Calculated properties

r2SCAN meta-GGA gives the niobium titanium nitride NbTiN2 [P4/mmm, no. 123] (at the lattice parameters of HfTiN2) a DOS within ~0.2 eV of E_F of 0.492 states/eV per atom, a mean magnitude of the group velocity on the Fermi surface of 7.484 10⁵ m/s, a Hill shear modulus of 151.7 GPa, a VRH Young's modulus of 384.1 GPa, a C11 of 466.8 GPa and a C12 of 220.5 GPa.